Calculated properties

PBEsol on HSE06 geometries gives a defect pair of an O-for-N substitution and a Si-for-Al substitution in AlN (charge -1, spin 1/2, about Cs symmetry, nucleus: Al with 1 O at 1.82 Å and 3 N at 1.90 to 1.98 Å, 2.87 Å from the atom with the most spin, mean of 2 alike) a ²⁷Al CQ of -3.71 MHz and a spin density integrated over the atom's Voronoi cell of 0.111 electrons.
HSE predicts that Cl on O's site next to Zn on Al's site in alpha-Al2O3 in R-3c (charge +1, spin 1/2, about C1 symmetry, nucleus: Al with 6 O at 1.82 to 2.01 Å, 1.87 Å from the atom with the most spin) has a ²⁷Al CQ of -2.99 MHz, an asymmetry parameter of the electric-field-gradient (EFG) tensor of 0.72, a spin density integrated over the atom's Voronoi cell of -0.009 electrons, a s contribution to the site's PAW-sphere spin magnetisation of -0.003 electrons, a p-projected spin magnetization within the atom's PAW sphere of -0.005 electrons and a d-projected spin magnetization within the atom's PAW sphere of -0.001 electrons.